r²SCAN on HSE06 geometries predicts that Fe incorporated on the Ti sublattice in rutile (titanium dioxide) (charge 0, spin 2, about D2h symmetry, nucleus: Ti with 6 O at 1.93 to 1.99 Å, 2.9 Å from the atom with the most spin, mean of 2 alike) (remark: hardly checked against measurements for such a metal; in a test radical the isotropic part was over 25% off the all-electron value) has an isotropic ⁴⁷Ti hyperfine coupling a of -2.27 MHz and an axial ⁴⁷Ti hyperfine coupling b (A∥ = a + 2b) of -0.32 MHz.